First-principles data

bilayer of MoSSe (Se-Mo-S from the bottom) on MoSe2 in AbA AbA stacking, bottom-up stacking notation, uppercase anions, strained into a commensurate 1×1 cell
functional: LDA
remark: not checked against measurements
energy difference ΔE with respect to the AbA BcB stacking order: 68.74 meV per unit cell
vertical distance between the nearest atomic planes of adjacent layers: 3.814 Å
ΔV (top vacuum − bottom vacuum): -707.0 mV

parallel bilayer of MoSe2 on WSe2 in AbA AbA stacking, bottom-up stacking notation, uppercase anions, strained into a commensurate 1×1 cell
functional: r2SCAN+rVV10
remark: not checked against measurements
energy difference ΔE with respect to the AbA BcB stacking order: 70.81 meV per unit cell
vertical distance between the nearest atomic planes of adjacent layers: 3.877 Å
ΔV (top vacuum − bottom vacuum): -16.5 mV

a parallel bilayer of WSe2 midway between AbA BcB and AbA CaC stacking, sites lettered from the bottom, anions in capitals
functional: r2SCAN+rVV10
remark: not checked against measurements
energy difference ΔE with respect to the AbA BcB stacking order: 14.36 meV per unit cell
vertical distance between the nearest atomic planes of adjacent layers: 3.390 Å

untwisted bilayer WS2 with stacking sequence AbA-AbA, stacking sequence read from the bottom up, capital letters denote anions
functional: r2SCAN+rVV10
remark: not checked against measurements
energy difference ΔE with respect to the AbA BcB stacking order: 65.63 meV per unit cell
vertical distance between the nearest atomic planes of adjacent layers: 3.724 Å

parallel bilayer of H-MoTe2 in AbA AbA stacking, -2% in-plane biaxial strain, sites labeled bottom to top, uppercase for anions and lowercase for cations
functional: LDA
remark: not checked against measurements
energy difference ΔE with respect to the AbA BcB stacking order: 80.06 meV per unit cell
vertical distance between the nearest atomic planes of adjacent layers: 4.208 Å

bilayer WSe2 (bottom)/WSSe (top, S-W-Se going up) with stacking sequence AbA CaC, bottom-up stacking notation, uppercase anions, strained into a commensurate 1×1 cell
functional: rev-vdW-DF2
remark: not checked against measurements; sensitive to the choice of valence shells
energy difference ΔE with respect to the AbA BcB stacking order: 7.56 meV per unit cell
vertical distance between the nearest atomic planes of adjacent layers: 3.121 Å

bilayer of H-MoSTe (S-Mo-Te from the bottom) on WSe2 with its upper layer shifted 5/6 of the cell's long diagonal from AbA AbA stacking, sites lettered from the bottom, anions in capitals, strained to a common lattice, AbA BcB is at 1/3
functional: r2SCAN+rVV10
remark: not checked against measurements
energy difference ΔE with respect to the AbA BcB stacking order: 53.80 meV per unit cell
vertical distance between the nearest atomic planes of adjacent layers: 3.505 Å
ΔV (top vacuum − bottom vacuum): 1440.0 mV

parallel bilayer of WS2 on MoS2 in AbA AbA stacking, bottom-up stacking notation, uppercase anions, strained into a commensurate 1×1 cell
functional: HSE06-D3(BJ) on r2SCAN+rVV10 geometries
remark: not checked against measurements; sensitive to the layer spacing, which this method didn't relax
energy difference ΔE with respect to the AbA BcB stacking order: 118.22 meV per unit cell

bilayer of H-MoSTe (S-Mo-Te from the bottom) on MoSe2 in AbA AbA stacking, bottom-up stacking notation, uppercase anions, strained into a commensurate 1×1 cell
functional: LDA
remark: not checked against measurements
energy difference ΔE with respect to the AbA BcB stacking order: 89.66 meV per unit cell
vertical distance between the nearest atomic planes of adjacent layers: 3.682 Å
ΔV (top vacuum − bottom vacuum): 1350.5 mV

untwisted bilayer MoS2 with stacking sequence AbA-AbA, +1% in-plane biaxial strain, sites labeled bottom to top, uppercase for anions and lowercase for cations
functional: r2SCAN+rVV10
remark: not checked against measurements
energy difference ΔE with respect to the AbA BcB stacking order: 70.72 meV per unit cell
vertical distance between the nearest atomic planes of adjacent layers: 3.714 Å

parallel bilayer of H-WTe2 on H-MoTe2 in AbA CaC stacking, bottom-up stacking notation, uppercase anions, strained into a commensurate 1×1 cell
functional: LDA
remark: not checked against measurements
energy difference ΔE with respect to the AbA BcB stacking order: -3.48 meV per unit cell
vertical distance between the nearest atomic planes of adjacent layers: 3.335 Å
ΔV (top vacuum − bottom vacuum): 114.6 mV
interlayer shear mode of rigid layers: 17.3 cm⁻¹
out-of-plane rigid-layer mode frequency: 24.1 cm⁻¹

a parallel bilayer of MoSe2 midway between AbA BcB and AbA CaC stacking, at +4% biaxial strain, sites lettered from the bottom, anions in capitals
functional: r2SCAN+rVV10
remark: not checked against measurements
energy difference ΔE with respect to the AbA BcB stacking order: 18.08 meV per unit cell
vertical distance between the nearest atomic planes of adjacent layers: 3.298 Å

bilayer of MoSSe (S-Mo-Se from the bottom) on MoSSe (Se-Mo-S from the bottom) in AbA AbA stacking, stacking sequence read from the bottom up, capital letters denote anions
functional: r2SCAN+rVV10
remark: not checked against measurements
energy difference ΔE with respect to the AbA BcB stacking order: 74.74 meV per unit cell
vertical distance between the nearest atomic planes of adjacent layers: 3.695 Å

bilayer of WSSe (S-W-Se from the bottom) on MoSe2 with its upper layer shifted 5/12 of the cell's long diagonal from AbA AbA stacking, sites lettered from the bottom, anions in capitals, strained to a common lattice, AbA BcB is at 1/3
functional: r2SCAN+rVV10
remark: not checked against measurements
energy difference ΔE with respect to the AbA BcB stacking order: 9.42 meV per unit cell
vertical distance between the nearest atomic planes of adjacent layers: 3.227 Å
ΔV (top vacuum − bottom vacuum): 630.7 mV